Calculated properties

crystal, system, method, remark, result
decomposition of surface-bound MoO2I to surface-bound MoO2 and iodine adatom on Mo(321), -, optB88-vdW//rev-vdW-DF2, this method puts whole depositions too far uphill, reaction energy with each species adsorbed separately -0.94 eV
gaseous InH2Et, name: ethyldihydridoindium, ωB97M-V//ωB97X-D3(BJ), not checked against measurements, ionisation energy (vertical) 9.26 eV; adiabatic ionization energy (AIE) 8.20 eV; vertical electron affinity EA_v 0.06 eV; adiabatic electron affinity E_ea 0.42 eV; first VDE of the corresponding monoanion 1.08 eV